formula & space group & theory & formation energy [eV/atom] \\
\hline
K5PtAuO2 & P4/mmm & r2SCAN & -0.86 \\